Computed values

[HSE06] RbMnI₃ (#2): calculated largest E_g near the Fermi energy = 4.260 eV, calculated gap between the highest occupied and lowest unoccupied levels = 4.260 eV, maximum atom-resolved spin moment = 4.493 μ_B
[GAM] TaNbC₂ (#129), Ti substituting for Nb (TiNb), 1 in 8: density of states within about 0.4 eV of the Fermi energy = 0.335 states/eV per atom
[AM05] BaMg₂Bi₂ (101) (#139), 17.6 Å film (remark: doubtful: it includes the strain energy of another functional's geometry): surface energy = 0.53 J/m²
[r2SCAN] pyrite-type PdN2 (Pa-3), As substituting for Pd, 1 in 16 (remark: doubtful): substitution energy E_sub = 2.26 eV
[TM] MgCdZn₃Te₅ (010) (#44), 8.8 Å film (remark: doubtful: it includes the strain energy of another functional's geometry): surface energy = 0.34 J/m²
[HISS] In2S3 (Fddd), (010) surface, 10.7 Å film: calculated minimum vertical band gap = 2.300 eV; vs measured: bulk In2S3 (β, I41/amd): smallest direct gap 2.03 eV (300 K, optical)
[WC] TlIn₄I₅ (100) (#71), 4.8 Å film: EA = 2.47 eV
[r2SCAN] TaIrCo6 (P4/mmm), neutral Co vacancy (next to 8 Co and 4 Ir), 32-atom cell, from the pure elements: ΔE_f = 1.70 eV
[r2SCAN] antifluorite Mg₂C: compression modulus = 98 GPa; vs measured: bulk modulus 87 GPa (cubic)
[HSE06] La₈Si₅As (#82), neutral Xe interstitial defect (Xeᵢ), 28-atom cell, from the pure elements (remark: doubtful: it includes the strain energy of another functional's geometry): ΔE_f = 4.18 eV
[HSE06] IrZn₈ (#139): calculated electronic band gap = 0.00 eV
[MS-B86bl] AgPS (100) (#62), 11.8 Å film: calculated electronic band gap = 0.33 eV